Calculated properties

phosphosilicate glass with one P to eight Si (modelled as Si32P4O74), reaction Si-O + H2 → Si-H + H-O of one molecule with one Si-O bond, at one 1.63 Å bond picked for a low product, with the attacked Si bonded to 4 O, and the leaving O to 2 Si at an angle of 156° to the bond by transition-state theory on r2SCAN+rVV10 (remark: not checked against measurements; the glass is a bond-switching model; no tunnelling or back reaction) => pre-exponential factor including the ZPE term at 25 °C (log10 of the value in s⁻¹) 12.9, common logarithm of the rate constant in s⁻¹ at T = 400 °C, given a molecule neighboring the bond -4.5, log₁₀ k<sub>eff</sub> (effective rate per bond in s⁻¹, equilibrium with 1 bar gas, 400 °C) -12.9, pre-exponential factor including the ZPE term at 400 °C (log10 of the value in s⁻¹) 12.6, common logarithm of the rate constant in s⁻¹ at T = 900 °C, given a molecule neighboring the bond 2.6, log₁₀ k<sub>eff</sub> (effective rate per bond in s⁻¹, equilibrium with 1 bar gas, 900 °C) -4.6
amorphous SiBCN with 8 at.% H (Si<sub>28</sub>B<sub>24</sub>N<sub>54</sub>C<sub>8</sub>H<sub>10</sub> model), reaction B-N + H2O → B-OH + H-N of one molecule with one B-N bond, cleaving one typical 1.49 Å bond, attacked B center with 2 N and 1 C ligands, leaving N linked to 1 B and 2 Si, angles to the bond at the leaving atom 104° and 129° by transition-state theory on r2SCAN+rVV10 (remark: not checked against measurements; the glass is a bond-switching model; no tunnelling or back reaction) => pre-exponential factor including the ZPE term at 25 °C (log10 of the value in s⁻¹) 13.2, pre-exponential factor including the ZPE term at 400 °C (log10 of the value in s⁻¹) 12.2, pre-exponential factor including the ZPE term at 900 °C (log10 of the value in s⁻¹) 11.9
hydrogenated amorphous silicon carbonitride (a-SiCN:H, 39 at.% H, Si<sub>36</sub>N<sub>22</sub>C<sub>28</sub>H<sub>54</sub> cell), reaction Si-H + H2S → Si-SH + H2 of one molecule with one Si-H bond, at one 1.49 Å bond picked as typical, with the attacked Si bonded to H at 1.49, N at 1.74, N at 1.75 and C at 1.88 Å, and the leaving H to 1 Si by transition-state theory on r2SCAN+rVV10 (remark: not checked against measurements; the glass is a bond-switching model; no tunnelling or back reaction) => pre-exponential factor including the ZPE term at 25 °C (log10 of the value in s⁻¹) 14.4, common logarithm of the rate constant in s⁻¹ at T = 400 °C, given a molecule neighboring the bond -2.4, log₁₀ k<sub>eff</sub> (effective rate per bond in s⁻¹, equilibrium with 1 bar gas, 400 °C) -8.7, pre-exponential factor including the ZPE term at 400 °C (log10 of the value in s⁻¹) 13.6, common logarithm of the rate constant in s⁻¹ at T = 900 °C, given a molecule neighboring the bond 4.3, log₁₀ k<sub>eff</sub> (effective rate per bond in s⁻¹, equilibrium with 1 bar gas, 900 °C) -2.4
Si<sub>22</sub>C<sub>22</sub>O<sub>33</sub>H<sub>66</sub> model of organosilicate glass (SiCOH) with a methyl-to-silicon ratio of 1, reaction Si-CH3 + H2 → Si-H + CH4 of one molecule with one Si-CH3 bond, representative scissile bond of 1.85 Å, attacked Si center bearing 3 O and 1 C, departing C bearing 3 H and 1 Si, angled 110°, 111° and 112° from that bond by transition-state theory on r2SCAN+rVV10 (remark: not checked against measurements; the glass is a bond-switching model; other bonds change too; no tunnelling or back reaction) => pre-exponential factor including the ZPE term at 25 °C (log10 of the value in s⁻¹) 10.4, common logarithm of the rate constant in s⁻¹ at T = 400 °C, given a molecule neighboring the bond -12.0, log₁₀ k<sub>eff</sub> (effective rate per bond in s⁻¹, equilibrium with 1 bar gas, 400 °C) -16.9, pre-exponential factor including the ZPE term at 400 °C (log10 of the value in s⁻¹) 10.5, common logarithm of the rate constant in s⁻¹ at T = 900 °C, given a molecule neighboring the bond -2.6, log₁₀ k<sub>eff</sub> (effective rate per bond in s⁻¹, equilibrium with 1 bar gas, 900 °C) -7.0
amorphous hydrogenated silicon carbide (a-SiC:H) containing 42 at.% hydrogen (Si<sub>40</sub>C<sub>44</sub>H<sub>60</sub> model), reaction Si-C + H2 → Si-H + H-C of one molecule with one Si-C bond, at a representative 1.89 Å Si–C bond, with the attacked Si coordinated by 4 C, and the leaving C by 2 H and 2 Si at 105°, 107° and 115° to that bond by transition-state theory on r2SCAN+rVV10 (remark: not checked against measurements; the glass is a bond-switching model; the highest of 2 saddles; no tunnelling or back reaction) => pre-exponential factor including the ZPE term at 25 °C (log10 of the value in s⁻¹) 12.4, common logarithm of the rate constant in s⁻¹ at T = 400 °C, given a molecule neighboring the bond -10.7, log₁₀ k<sub>eff</sub> (effective rate per bond in s⁻¹, equilibrium with 1 bar gas, 400 °C) -15.6, pre-exponential factor including the ZPE term at 400 °C (log10 of the value in s⁻¹) 11.8, common logarithm of the rate constant in s⁻¹ at T = 900 °C, given a molecule neighboring the bond -1.4, log₁₀ k<sub>eff</sub> (effective rate per bond in s⁻¹, equilibrium with 1 bar gas, 900 °C) -6.1
silicon-rich hydrogenated amorphous silicon nitride (SiN:H) with 13% H (modelled as Si52N56H16), reaction Si-N + HF → Si-F + H-N of one molecule with one Si-N bond, at one 1.78 Å bond picked for a low transition state, with the attacked Si bonded to 3 N and 1 Si, and the leaving N to 3 Si at angles of 103° and 113° to the bond by transition-state theory on r2SCAN+rVV10 (remark: not checked against measurements; the glass is a bond-switching model; the attacked bond doesn't fully break; no tunnelling or back reaction) => pre-exponential factor including the ZPE term at 900 °C (log10 of the value in s⁻¹) 12.5
amorphous silicon oxycarbide with 9% C and no H (modelled as Si42C10O64), reaction Si-C + HF → Si-F + H-C of one molecule with one Si-C bond, at one 1.89 Å bond picked as typical, with the attacked Si bonded to 2 O and 2 C, and the leaving C to 4 Si at angles of 84°, 103° and 112° to the bond by transition-state theory on r2SCAN+rVV10 (remark: not checked against measurements; the glass is a bond-switching model; no tunnelling or back reaction) => pre-exponential factor including the ZPE term at 900 °C (log10 of the value in s⁻¹) 12.8
hydrogenated amorphous silicon nitride (SiN:H) with 20% H (modelled as Si44N62H26), reaction Si-H + H2O → Si-OH + H2 of one molecule with one Si-H bond, at one 1.47 Å bond picked as typical, with the attacked Si bonded to 1 H and 3 N, and the leaving H to 1 Si by transition-state theory on r2SCAN+rVV10 (remark: not checked against measurements; the glass is a bond-switching model; no tunnelling or back reaction) => pre-exponential factor including the ZPE term at 900 °C (log10 of the value in s⁻¹) 13.1
porous organosilicate glass (SiCOH) with two methyl groups to three Si (modelled as Si27C18O45H54), reaction Si-O + HCl → Si-Cl + H-O of one molecule with one Si-O bond, at one 1.63 Å bond picked for a low transition state, with the attacked Si bonded to 3 O and 1 C, and the leaving O to 2 Si at an angle of 144° to the bond by transition-state theory on r2SCAN+rVV10 (remark: not checked against measurements; the glass is a bond-switching model; rough, as the saddle's unstable mode wasn't resolved; no tunnelling or back reaction) => pre-exponential factor including the ZPE term at 25 °C (log10 of the value in s⁻¹) 10.8, common logarithm of the rate constant in s⁻¹ at T = 400 °C, given a molecule neighboring the bond 2.2, log₁₀ k<sub>eff</sub> (effective rate per bond in s⁻¹, equilibrium with 1 bar gas, 400 °C) -2.4, pre-exponential factor including the ZPE term at 400 °C (log10 of the value in s⁻¹) 11.3, common logarithm of the rate constant in s⁻¹ at T = 900 °C, given a molecule neighboring the bond 6.2, log₁₀ k<sub>eff</sub> (effective rate per bond in s⁻¹, equilibrium with 1 bar gas, 900 °C) 0.9
glassy SiO<sub>2</sub>, reaction Si-O + H2S → Si-SH + H-O of one molecule with one Si-O bond, single 1.64 Å bond picked for low TS energy, attacked Si 4-fold coordinated by O, leaving O 2-fold coordinated by Si, bond angle at that O 128° by transition-state theory on r2SCAN+rVV10 (remark: not checked against measurements; a learned potential made the glass; no tunnelling or back reaction) => pre-exponential factor including the ZPE term at 900 °C (log10 of the value in s⁻¹) 12.7
OSG (SiCOH) with a Si-CH<sub>2</sub>-Si to Si-O-Si ratio of 1:3 (Si<sub>32</sub>C<sub>16</sub>O<sub>48</sub>H<sub>32</sub> cell), reaction Si-O + H2O → Si-OH + H-O of one molecule with one Si-O bond, for one representative 1.64 Å Si–O bond, attacked Si coordinated by 2 O and 2 C, leaving O by 2 Si, Si–O–Si angle 131° by transition-state theory on r2SCAN+rVV10 (remark: not checked against measurements; the glass is a bond-switching model; the highest of 2 saddles; rough, as the saddle's unstable mode wasn't resolved; no tunnelling or back reaction) => pre-exponential factor including the ZPE term at 25 °C (log10 of the value in s⁻¹) 12.5, common logarithm of the rate constant in s⁻¹ at T = 400 °C, given a molecule neighboring the bond -2.4, log₁₀ k<sub>eff</sub> (effective rate per bond in s⁻¹, equilibrium with 1 bar gas, 400 °C) -5.7, pre-exponential factor including the ZPE term at 400 °C (log10 of the value in s⁻¹) 12.2, common logarithm of the rate constant in s⁻¹ at T = 900 °C, given a molecule neighboring the bond 3.8, log₁₀ k<sub>eff</sub> (effective rate per bond in s⁻¹, equilibrium with 1 bar gas, 900 °C) -0.9
fluorine-doped silicate glass (SiOF) with 7 at% F (Si<sub>36</sub>F<sub>8</sub>O<sub>68</sub> supercell), reaction Si-O + HF → Si-F + H-O of one molecule with one Si-O bond, single bond of length 1.62 Å chosen for a low saddle-point energy, nearest neighbours 1 F and 3 O for the attacked Si and 2 Si for the leaving O, angle at the latter 122° by transition-state theory on r2SCAN+rVV10 (remark: not checked against measurements; the glass is a bond-switching model; the attacked bond doesn't fully break; no tunnelling or back reaction) => pre-exponential factor including the ZPE term at 900 °C (log10 of the value in s⁻¹) 12.5
organosilicate glass (SiCOH) with one methyl group to three Si (modelled as Si30C10O55H30), reaction Si-CH3 + H2 → Si-H + CH4 of one molecule with one Si-CH3 bond, at one 1.84 Å bond picked for a low transition state, with the attacked Si bonded to 3 O and 1 C, and the leaving C to 3 H and 1 Si at angles of 109°, 110° and 115° to the bond by transition-state theory on r2SCAN+rVV10 (remark: not checked against measurements; the glass is a bond-switching model; other bonds change too; no tunnelling or back reaction) => pre-exponential factor including the ZPE term at 900 °C (log10 of the value in s⁻¹) 9.1
amorphous Si<sub>28</sub>B<sub>6</sub>P<sub>4</sub>O<sub>75</sub> (BPSG, 3 B : 2 P : 14 Si), reaction B-O + HCl → B-Cl + H-O of one molecule with one B-O bond, single representative site, bond length 1.38 Å, bond angle 142° at the leaving O, nearest neighbors 3 O for the attacked B and 1 B and 1 P for the leaving O by transition-state theory on r2SCAN+rVV10 (remark: not checked against measurements; the glass is a bond-switching model; no tunnelling or back reaction) => pre-exponential factor including the ZPE term at 900 °C (log10 of the value in s⁻¹) 12.2
amorphous SiOCN with 11 at.% H (Si<sub>40</sub>O<sub>40</sub>N<sub>18</sub>C<sub>10</sub>H<sub>14</sub> model), reaction Si-O + H2O → Si-OH + H-O of one molecule with one Si-O bond, for one representative 1.62 Å Si–O bond, attacked Si coordinated by 3 O and 1 N, leaving O by 2 Si, Si–O–Si angle 120° by transition-state theory on r2SCAN+rVV10 (remark: not checked against measurements; the glass is a bond-switching model; the attacked bond doesn't fully break; no tunnelling or back reaction) => pre-exponential factor including the ZPE term at 25 °C (log10 of the value in s⁻¹) 13.0, common logarithm of the rate constant in s⁻¹ at T = 400 °C, given a molecule neighboring the bond -4.8, log₁₀ k<sub>eff</sub> (effective rate per bond in s⁻¹, equilibrium with 1 bar gas, 400 °C) -7.5, pre-exponential factor including the ZPE term at 400 °C (log10 of the value in s⁻¹) 12.1, common logarithm of the rate constant in s⁻¹ at T = 900 °C, given a molecule neighboring the bond 2.1, log₁₀ k<sub>eff</sub> (effective rate per bond in s⁻¹, equilibrium with 1 bar gas, 900 °C) -2.2